formula & space group & system & theory & remark & result \\
\hline
Cd$_2$SnF$_6$ & Cmmm, #65 & - & r²SCAN+rVV10 & doubtful: it includes the strain energy of another functional's geometry & formation energy per atom -2.46 eV per atom \\
Ni$_2$Ge & Pnma, #62 & shear strain of +2.25% between the [010] and [001] directions & DFT (r2SCAN) & doubtful: the average over energy may be far from the value at the Fermi level itself, and can even change the other way & electronic density of states near the Fermi level (within about 0.4 eV) 0.462 states/eV per atom \\
MoWN$_2$ & Pmc2$_1$, #26 & (010) plane strained biaxially by -2.4% & rSCAN & - & calculated band gap 0.00 eV \\
Ge5Si3 & P3m1 & +3.6% uniaxial strain along [1-100] & GFN1-xTB (tight binding) & - & E$_{strain}$ 9.364 meV atom⁻¹; axial stress under uniaxial loading (tensile positive) 3.532 GPa \\